Calculated properties

crystal; case; method; remark; result
amorphous ZrSiO4; reaction Si-O + H2 → Si-H + H-O of one molecule with one Si-O bond, at one 1.67 Å bond picked for a low product, with the attacked Si bonded to 4 O, and the leaving O to 1 Si and 2 Zr at angles of 98° and 105° to the bond; rev-vdW-DF2 on r2SCAN+rVV10 geometries; "the same calculation in r2SCAN+rVV10 missed its lab check on reaction energies; a learned potential made the glass; the search is unsure in glasses with a metal"; overall reaction energy from the free gas molecule and guest-free glass to the product (negative if downhill) 0.52 eV
H transfer to the surface (SiH3CH3* → SiH2CH3* + H*) on the Si-terminated Mo3Si(110) slab with a preadsorbed Br layer of 7.4 atoms nm⁻²; slab area 1.35 × 10⁻¹⁴ cm² per cell; RPBE//rev-vdW-DF2; not checked against measurements; reaction energy for separately adsorbed reactants and products 1.03 eV
the reaction CNH2* → CNH* + H* on Si/Ti-terminated Ti5Si3(0001); -; r2SCAN+rVV10//rev-vdW-DF2; "not checked against measurements; run without spin, with rev-vdW-DF2's change with spin added; the program warned about an electronic state; an adsorbed atom has sunk below the surface"; reaction energy for separately adsorbed reactants and products -1.76 eV
amorphous Al2SiO5 network; reaction Al-O + HBr → Al-Br + H-O of one molecule with one Al-O bond, lowest value found among bonds of this type; PBE0-D3(BJ) on r2SCAN+rVV10 geometries; "the same calculation in r2SCAN+rVV10 missed its lab check on reaction energies; a learned potential made the glass; the search is unsure in glasses with a metal"; overall reaction energy from the free gas molecule and guest-free glass to the product (negative if downhill) -1.01 eV
Si(111), with one F on each top Si atom; "etch step (*Si)2SiF2 + Br2(g) → (*Si)SiBrF2 + *SiBr (Br2 breaking the Si-Si back bond; once the site has reacted with 1 F2), 1.15 nm² cell"; HSE06-D3(BJ)//r2SCAN+rVV10 with a ωB97M-V cluster correction; "not checked against measurements; an adsorbed atom starts beneath the surface; other bonds change too"; E_rxn (product minus isolated reactants) -1.16 eV
reaction H2* → 2 H* on Rh(111) precovered with 1.9 hfac per nm²; 1.57 nm² cell, hfac: hexafluoroacetylacetonate; r2SCAN+rVV10//rev-vdW-DF2; "not checked against measurements; the slab's lower magnetic state isn't used"; reaction energy for separately adsorbed reactants and products -0.47 eV
AlN(0001) with F:Al(top) = 3:4; etch step *AlF + HCl(g) → *AlF-Cl + H (on 1 N), where Cl is shared with Al (HCl splitting its H-Cl bond), at a site with one Al that starts bonded to F at 1.67, N at 1.91, N at 1.93 and N at 1.93 Å, 1.00 nm² cell; HSE06-D3(BJ)//r2SCAN+rVV10; "not checked against measurements; other bonds change too; the polar slab has an unscreened field; the product isn't quite the equation's"; E_rxn (product minus isolated reactants) -0.55 eV
otherwise adsorbate-free AlAs(110) surface; "reaction Ga(CH3)2* → GaCH3* + CH3* (decomposition of an adsorbed fragment; the group's CH3 moves to a surface Al atom that is three or more bonds from its site, and its Ga atom bonds to a surface As atom that is two bonds from its site) at two bonded surface atoms (Al-CH3 and As-Ga(CH3)2), slab model with a 1.36 nm² lateral cell"; rev-vdW-DF2//r2SCAN+rVV10; not checked against measurements; "E_rxn 0.43 eV; E_rxn to the product, at the best site located -0.02 eV"
H elimination from adsorbed CHOH to adsorbed COH on Si-terminated ZrSi2(021) (lattice axes c < a < b); -; rev-vdW-DF2; not checked against measurements; reaction energy for separately adsorbed reactants and products 0.08 eV
otherwise H-covered diamond(111) surface; "reaction BH2* → BH* + H* (decomposition of an adsorbed fragment; the group's H moves to a surface C atom that is two bonds from its site) at two neighbouring top atoms (C-BH2 and bare C), simulation box cross-sectional area: 0.88 nm2"; HSE06-D3(BJ)//r2SCAN+rVV10; not checked against measurements; energy change of the reaction 0.06 eV
the reaction OCHCH2CO* + O* → OCCH2CO* + OH* on Ir(100); -; rev-vdW-DF2; not checked against measurements; reaction energy for separately adsorbed reactants and products -0.55 eV
organosilicate glass (SiCOH) with CH2 as a quarter of its bridges (modelled as Si32C16O48H32); reaction Si-C + CH3OH → Si-OCH3 + H-C of one molecule with one Si-C bond, at one 1.86 Å bond picked as typical, with the attacked Si bonded to 2 O and 2 C, and the leaving C to 2 H and 2 Si at angles of 108°, 110° and 118° to the bond; r2SCAN on r2SCAN+rVV10 geometries; "the same calculation in r2SCAN+rVV10 missed its lab check on reaction energies; the glass is a bond-switching model"; overall reaction energy from the free gas molecule and guest-free glass to the product (negative if downhill) -0.09 eV
the reaction CH3C(O)O* → CH2C(O)O* + H* on Pt(111); -; r2SCAN+rVV10//rev-vdW-DF2; not checked against measurements; reaction energy for separately adsorbed reactants and products 0.40 eV
otherwise H-passivated Ge(110) surface; reaction GeH3SiH3(g) → GeH3* + SiH3* (dissociative adsorption) at two bonded surface atoms (bare Ge and bare Ge), slab model with a 1.36 nm² lateral cell; RPBE//r2SCAN+rVV10; "not checked against measurements; other bonds change too; the product isn't quite the equation's"; energy change on going from the separated reactants to the product 0.53 eV
elementary step CH3CH2OH* → CH3CHOH* + H* on C2H5-covered Ru(0001) with 4.9 preadsorbed C2H5 per nm²; slab area 1.02 × 10⁻¹⁴ cm² per cell; r2SCAN+rVV10//rev-vdW-DF2; "not checked against measurements; the layer has a lower arrangement that the search missed; the search may have missed a lower arrangement of the layer"; reaction energy for separately adsorbed reactants and products 0.15 eV
step SiH2OCH(CH3)2* → CH3CH(CH3)O* + SiH2* on the (131) surface of C54-TiSi2 (a < b < c) with Si/Ti termination; -; r2SCAN+rVV10//rev-vdW-DF2; not checked against measurements; reaction energy for separately adsorbed reactants and products -0.32 eV
the reaction ZrCp2Cl2* + H* → ZrCpCl2* + CpH* on Al-terminated D023-ZrAl3(110); -; r2SCAN+rVV10//rev-vdW-DF2; this method puts whole depositions too far uphill; reaction energy for separately adsorbed reactants and products -0.29 eV
bare InP(110); "etch step *PH2 + *PH → *P + PH3(g) (PH3 forming from PH2 and a neighbouring PH; once the site has reacted with 3 HF), 1.47 nm² cell"; ωB97M-V//r2SCAN+rVV10; "not checked against measurements; the initial surface may have a lower form; the reference surface relaxed to a lower form"; "ΔE_rxn (to separated products) 2.12 eV; reaction energy to the adsorbed products, before desorption 0.92 eV"
bromine transfer from SiBr2I* to the Sc/Si-terminated ScSi(010) surface (c < a < b axis convention) to give SiBrI* and Br*; -; optB88-vdW//rev-vdW-DF2; not checked against measurements; reaction energy for separately adsorbed reactants and products -1.00 eV
reaction HI* → H* + I* on Mo(110) precovered with 2.3 (Cp) per nm²; slab area 1.75 × 10⁻¹⁴ cm² per cell; rev-vdW-DF2; not checked against measurements; reaction energy for separately adsorbed reactants and products -2.54 eV
LiF(100); ligand transfer F* + SiHCl(CH3)2 → H* + SiFCl(CH3)2, which hands H to a top Li atom (originally bonded to 5 F), periodic surface cell, 1.18 nm² in area; RPBE//r2SCAN+rVV10; "not checked against measurements; a surface atom is also pulled from its site"; reaction energy with products still adsorbed, relative to the separated reactants 2.79 eV
reaction Ru(Me-amd)2(CO)2* + H* → Ru(Me-amd)(CO)2* + HMe-amd* on Al/Ru-terminated RuAl(110); HMe-amd: N,N'-dimethylacetamidine, Me-amd: N,N'-dimethylacetamidinate; RPBE//rev-vdW-DF2; this method puts whole depositions too far uphill; reaction energy for separately adsorbed reactants and products -0.76 eV
CH3C(CH)NH2* → CH2C(CH)NH2* + H* on θ-CuAl2(101) (Al/Cu-terminated); -; optB88-vdW//rev-vdW-DF2; "not checked against measurements; the surface itself rearranges"; reaction energy for separately adsorbed reactants and products 0.42 eV
surface reaction SiHCl3* → SiHCl2* + Cl* over IrSi(011), Si-terminated, axes b < a < c, with a preadsorbed Si density of 7.6 per nm²; slab area 1.57 × 10⁻¹⁴ cm² per cell; RPBE//rev-vdW-DF2; "not checked against measurements; the surface itself rearranges; a pose with a barely broken bond is lower; an adsorbed state may be short-lived"; reaction energy for separately adsorbed reactants and products -0.84 eV
bare α-Al2O3(0001); reaction SiH2(NHtBu)2 → SiH2(NHtBu)* + NHtBu* (dissociative adsorption), simulation box cross-sectional area: 1.37 nm2; rev-vdW-DF2//r2SCAN+rVV10; "not checked against measurements; other bonds change too"; relative energy of the product (non-interacting reactants taken as zero) -3.38 eV
reaction AlH2(EtCp)* → AlH2* + (EtCp)* on Al-terminated Ni2Al3(10-11); -; optB88-vdW//rev-vdW-DF2; "this method puts whole depositions too far uphill; an adsorbate's ring lies on the surface, and has nearly left its metal"; reaction energy for separately adsorbed reactants and products -0.56 eV
hydroxylated m-ZrO2(-111) surface with 4.5 nm⁻² of bridging OH; "reaction O-AlEt2* + H2O → O-AlEt(OH)* + C2H6 (co-reactant's ligand exchange; following O-H* + AlEt3 → O-AlEt2* + C2H6; the grafted Al is bonded to two O of the surface), simulation box cross-sectional area: 1.33 nm2"; r2SCAN+rVV10; "not checked against measurements; other bonds change too"; "ΔE_rxn (separated reactants → separated products) -2.07 eV; relative energy of the adsorbed product state before desorption (separated reactants = 0) -2.37 eV; desorption energy E_des of the gaseous product 0.30 eV"
bixbyite-structure In2O3(111) surface hydroxylated with 3.4 bridge-bonded OH per nm²; reaction OH* + AcOH → OAc* + H2O (surface group's replacement), slab model with a 1.78 nm² lateral cell; HSE06-D3(BJ)//r2SCAN+rVV10; not checked against measurements; reaction energy at the most stable site found, from separated reactants to separated products -1.01 eV
HCl* → Cl* + H* on Si-terminated tetragonal WSi2(112) with 12.1 preadsorbed F atoms per nm²; slab area 1.24 × 10⁻¹⁴ cm² per cell; r2SCAN+rVV10//rev-vdW-DF2; "not checked against measurements; the surface itself rearranges; the layer rearranges into a higher form than its reference, and a lower one may exist; the layer has a lower arrangement that the search missed; the search may have missed a lower arrangement of the layer; may include a further rebuilding of the surface"; reaction energy for separately adsorbed reactants and products -1.12 eV
reaction Al(dmap)I* → AlI* + dmap* on Al-terminated NiAl(100); dmap: 1-dimethylamino-2-propoxide; RPBE//rev-vdW-DF2; this method puts whole depositions too far uphill; reaction energy for separately adsorbed reactants and products -0.37 eV
otherwise adsorbate-free InN(10-10) surface; "reaction In(CH3)2* → InCH3* + CH3* (decomposition of an adsorbed fragment; the group's CH3 moves to a surface In atom that is three or more bonds from its site, and its In atom bonds to a surface N atom that is two bonds from its site) at two bonded surface atoms (In-H and N-In(CH3)2), slab model with a 1.61 nm² lateral cell"; RPBE//r2SCAN+rVV10; "not checked against measurements; the initial surface has a lower form; the surface rearranged as it relaxed"; "E_rxn -0.30 eV; E_rxn to the product, at the best site located -0.96 eV"
surface reaction HfH(NH)Cl_ads → HfH(NH)_ads + Cl_ads on HfN(100), Hf/N termination; -; optB88-vdW//rev-vdW-DF2; this method puts whole depositions too far uphill; reaction energy for separately adsorbed reactants and products 0.48 eV